Computed values

Calculations on hafnium monosulfide (No. 109) with HSE (remark: doubtful: it includes the strain energy of another functional's geometry) yield a ΔE relative to P-6m2 of 25.36 meV/atom.
Calculations on SeZr (No. 186) with rev-vdW-DF2 yield a ΔE relative to P-6m2 of 575.1 meV/atom.